[optPBE-vdW] InSb2Te4, 2D form: work function Φ = 4.91 eV
[WC] ZrS (space group P6_3/mmc): density of electronic states g(E) within roughly 0.4 eV on either side of the Fermi level = 0.411 states/eV per atom
[PBEsol+DMFT] TiHfAs (space group I4/mmm), (1+1) SL: maximum long-time d-shell magnetic moment in the paramagnetic phase = 0.234 μB, largest unscreened (instantaneous) d-shell local moment = 1.664 μB, ratio of the quasiparticle effective mass to the band mass = 1.160
[HSE06] BaRbP (space group F-43m): theoretical electronic band gap = 1.59 eV
[SCAN] Fe2Mn (space group Fmmm): density of electronic states g(E) within roughly 0.4 eV on either side of the Fermi level = 0.601 states/eV per atom, DOS spin polarization near EF = 11.48 %, maximum spin magnetic moment on a single atom = 2.402 μB
[LDA] ordered PdAl0.5Ga0.5 (space group P4/mmm), (1+1) SL: volume = 13.9 A^3/atom
[PBEsol] Cs2CAs2 (space group C2/m): ΔHf = 0.02 eV atom⁻¹
[r2SCAN] Ga3BaSi (space group I4mm): density of electronic states g(E) within roughly 0.4 eV on either side of the Fermi level = 0.226 states/eV per atom
[HSE06] ordered Mo0.5W0.5FePt2 (space group P4/mmm), (1+1) SL (remark: doubtful: it includes the strain energy of another functional's geometry): ΔHf = -0.41 eV atom⁻¹
[PBEsol] ZnHgAs2P2 (space group R3m), 1 + 1 superlattice: volume = 19.2 A^3/atom
[PBEsol+DMFT] AlRuFeP (space group Pmm2), (1+1) SL: maximum long-time d-shell magnetic moment in the paramagnetic phase = 0.745 μB, largest unscreened (instantaneous) d-shell local moment = 1.828 μB, ratio of the quasiparticle effective mass to the band mass = 1.638
[LDA (VWN)] cubic NbKO3: theoretical electronic band gap = 1.50 eV